Task: estimate the result of a mean-field microkinetic model on rev-vdW-DF2 (worse than guessing on published processes) for thermal ALD of Cu on Cu(111) from [Cu(iPr-amd)]2, then O2, then NH3 (doses: 10 Pa for 2 s then 100 Pa for 10 s then 100 Pa for 10 s, with 5 s purges, iPr-amd: N,N'-diisopropylacetamidinate) (remark: this model missed its lab check; the precursor already loosens a ligand as it lands; the model has no sink for the precursor's carbon, so any that stays limits growth; saturation is unsure, as dense layers rebuild the surface; unlimited, CVD-like growth from an endless supply of gas, with solid C favoured).
Answer: net GPC (Cu, 400 °C) 21000 atoms/nm²